Crystal  Space group  Case  Functional  Remark  Result
Fe2CoNi  P2/m  -  PET-OMat-S (machine-learned potential)  -  B$_0$ 181 GPa
LiFeO$_2$  I4$_1$/amd  -  PET-OMat-S (machine-learned potential)  doubtful  cell volume per atom 9 Å^3/atom
ZrTi2CrC4  C2/m  -0.5% biaxial strain in the (001) plane  PBEsol  -  D(E) averaged from about 0.2 eV below to about 0.2 eV above E$_F$ 0.449 states/eV per atom; spin polarisation in the vicinity of the Fermi level 40.29 %; maximum spin magnetic moment on a single atom 1.179 μ_B; E(ε) − E(0) 0.945 meV per atom; average of the two in-plane principal stresses (tension taken as positive) -2.654 GPa
PtPdSi2  Pmc21  +3.6% biaxial strain in the (010) plane  revPBE  -  calculated band gap 0.0 eV
Ta$_2$NbAl$_9$  Fmmm  -  PBE  -  lattice parameter along the a axis 5.457 Å; lattice parameter b 8.594 Å; cell parameter along the c axis 16.37 Å; theoretical density 6.036 g/cm^3; average nearest-neighbor distance 2.726 Å
ScAlSi$_2$O$_7$  C2  -  PBEsol  -  cell volume per atom 10 Å^3/atom
Sr$_2$PdO$_3$  Immm  +2.4% biaxial strain in the (001) plane  HSE06@PBE  -  calculated minimum vertical band gap 1.930 eV
ScFe$_4$Si$_2$  P4$_2$/mnm  -  PBE  -  maximum spin magnetic moment on a single atom 1.100 μ_B